Computed values

BeZnS2 in P3m1
functional: DFT-PBEsol
Θ_D (elastic): 465.8 K

low cristobalite (silicon dioxide)
functional: DFT-PBE
Θ_D (elastic): 559.1 K
experimental value: Debye temperature 475 K (α-cristobalite, calorimetric, low-temperature limit, approximate)

MgCdHgS3 in P3m1
functional: DFT-PBEsol
Θ_D (elastic): 215.0 K

AlGaSbAs in Cm
functional: PET-OMat-S (machine-learned potential)
Θ_D (elastic): 293.8 K

TiCuAl2 in P4/mmm
functional: DFT-PBEsol
Θ_D (elastic): 557.5 K

KAg2Cl3 in Immm
functional: DFT-r2SCAN
Θ_D (elastic): 165.8 K

bcc iron in Im-3m
functional: DFT-r2SCAN
Θ_D (elastic): 422.5 K
experimental value: Debye temperature 467 K (bulk Fe, approximate value)

h-scandium mononitride
functional: DFT-PBE
Θ_D (elastic): 615.0 K
experimental value: ScN (Fm-3m): Debye temperature 721 K